We ran r2SCAN+rVV10 on AgBaSeF (P4/nmm) and found that its cell volume per atom is 22.0 Å³/atom.
When ZrICl (Pm) is calculated with r2SCAN+rVV10, the cell volume per atom is 28.0 Å³/atom.